Computed values

lead scandium tantalate (Pb2ScTaO6) (Pmm2) / GGA-PBE / softest optical mode frequency at q = 0 (negative if unstable) -77.37 1/cm / mean high-frequency relative permittivity 6.155 / mean long-wavelength refractive index 2.481; vs observed: Pb2ScTaO6 (perovskite): refractive index 2.471 (single crystal, at 633 nm, prism critical angle)
CGeSi14 (P-42m) / PET-OMAD-S (machine-learned potential) / softest optical mode frequency at q = 0 (negative if unstable) 97.55 1/cm
Ga2In3P3As2 (R3m), P = 4 GPa / GGA-PBEsol / softest optical mode frequency at q = 0 (negative if unstable) 33.72 1/cm
B3P2As (Cm) / MACE-MPA-0 (machine-learned potential) / softest optical mode frequency at q = 0 (negative if unstable) 137.3 1/cm
Ge2Sn5C5 (Cm) / PET-OMAD-S (machine-learned potential) (remark: doubtful: it relaxed to a cell whose proportions differ from the given one's by over 8%) / softest optical mode frequency at q = 0 (negative if unstable) -163.5 1/cm
SnGeSe2, atomically thin sheet, both in-plane lattice constants changed by +4% / PET-OMAD-S (machine-learned potential) / softest optical mode frequency at q = 0 (negative if unstable) 59.87 1/cm
boron antimonide (BSb), atomically thin sheet, both in-plane lattice constants changed by -1% / SevenNet-0 (machine-learned potential) / softest optical mode frequency at q = 0 (negative if unstable) -106.9 1/cm
scandium aluminate (ScAlO3) (R3c) / MACE-MPA-0 (machine-learned potential) / softest optical mode frequency at q = 0 (negative if unstable) 224.9 1/cm